Calculated properties

| crystal | symmetry | case | functional | peak figure of merit with holes at 600 K for the lattice scaled from 300 K |
|---|---|---|---|---|
| BeCd₄Se₅ | I4̄, no. 82 | - | derived from AMSET without the carriers' screening of phonons (r2SCAN's bands fitted to HSE06's, with spin-orbit coupling), and from the phonons' Boltzmann equation (r2SCAN+rVV10) | 0.252 |
| CuInMgTe₃ | C222₁, no. 20 | temperature: 600, bands: hse06, carriers: holes, doping: 19 | derived from AMSET without the carriers' screening of phonons (r2SCAN's bands fitted to HSE06's, with spin-orbit coupling), and from the phonons' Boltzmann equation (r2SCAN) | 0.287 |